DFT results

Compound & Space group & Case & Functional & Specific surface energy [J m⁻²] \\
\hline
merwinite (MgCa3Si2O8) & - & (100) facet & DFT (r2SCAN) & 1.16 \\
HfScSi2 (111) surface & Amm2 & - & DFT (r2SCAN) & 1.49 \\
Th3GeSi (100) surface & Cmmm & - & DFT (r2SCAN) & 1.47 \\
monoclinic Ga2S3 (010) surface & - & - & DFT (r2SCAN) & 0.44 \\